Simulation summary

- copper zinc tin antimonide (CuZnSn2Sb4) [#82], at 4.5 GPa: r²SCAN (remark: without LO-TO splitting) highest phonon wavenumber at q = 0 (without LO–TO splitting) 236 cm⁻¹
- Y-Zr-Al compound Y2ZrAl6 [#191], on the lattice of Sc2ZrAl6: HISS density of states within about 0.2 eV of the Fermi energy 0.242 states/eV per atom